DFT results

rock-salt AgBr in Fm-3m; r²SCAN; magnetic moment: 0.00 μB per atom
LuAgSe2 in #166; r²SCAN; formation energy: -1.33 eV per atom
MgMnIr2 in #225; r²SCAN; volume: 14.1 Å³ per atom
Cs2CoO3 in #12, element: Co; PBEsol+U+V; mean U by linear response: 6.62 eV; mean V to the ligands by linear response: 1.46 eV; d share of the valence-band top by PBEsol+U+V: 10 %
KAgVF7 in #74; a test of r2SCAN+U's magnetic order (no splitting calculated); mean altermagnetic splitting in HSE06: 0.000 eV
Ag3Fe2O5 in C2/m; r2SCAN+U; calculated band gap: 0.31 eV
TlMnHI2 in #123; r2SCAN+U+rVV10; largest atomic moment: 3.91 μB; magnetisation: 0.00 T; lead of parallel spins over the best other order: -46.8 meV per magnetic atom
U5P2S3 in R-3m; r²SCAN; formation energy: -1.60 eV per atom
potassium manganese trichloride in #62; r²SCAN; density: 2.72 g/cm³; energy above competing phases: -14 meV/atom; cohesive energy: 3.50 eV/atom; vs measured: KMnCl3 (tetragonal perovskite): density = 2.67 g/cm³ (flotation in toluene)
AgI in F-43m; r2SCAN+rVV10; density: 5.63 g/cm³; energy above competing phases: 22 meV/atom; cohesive energy: 2.56 eV/atom; vs measured: density = 5.67 g/cm³ (miersite, calculated from X-ray cell); AgI (phase not stated): cohesive energy = 453.23 kJ/mol (enthalpy of atomisation at 298 K)
UMoC in #166; r²SCAN; volume: 14.5 Å³ per atom
ScZrN2 in P4/mmm; r²SCAN; density: 5.83 g/cm³; cohesive energy: 6.93 eV/atom; states at Fermi level: 0.213 per eV per atom